Compound  Space group  Case  Theory  Result  observed
Ba2ZrPbO6  P4/mmm  -  SevenNet-l3i5 (machine-learned potential)  cell volume per atom 15.9 A^3/atom  -
MgO  Fm-3m  at 5 GPa  DFT-r2SCAN  static dielectric constant 9.0  MgO (Fm-3m) at ambient pressure: static permittivity = 9.65